compound, space group, case, theory, average DOS within approximately ±0.4 eV of the Fermi level [states/eV per atom]
Al11Hf6HgNb12, "Amm2, #38", -, optB88-vdW, 0.720
Sn3Te4, "R-3m, #166", "Bi substitutional on Sn (BiSn) (site 2 of 2), sublattice concentration 1/12", optB86b-vdW, 0.503